Simulation summary

We ran HSE06 on r2SCAN geometries on a Zn atom (neighbours O at 1.92, 1.96 and 1.99 Å; H at 2.11 Å; nearest metal In at 2.79 Å; 2.11 Å from the defect) at an O vacancy holding one H (charge 0; as H on metal; the missing O was bonded to 1 In and 3 Zn; nearest metals In at 1.6 Å, Zn at 2.2 Å, Zn at 2.3 Å, Zn at 3.0 Å and In at 3.2 Å) in InGaZnO$_4$ (amorphous) (remark: a learned potential made the glass; it may ionize in a larger cell; this form is never the stable one in HSE06) and found that its net s spin on the atom (in its PAW sphere) is 0.030 electrons, its net p spin on the atom (in its PAW sphere) is 0.032 electrons and its net d spin on the atom (in its PAW sphere) is 0.012 electrons.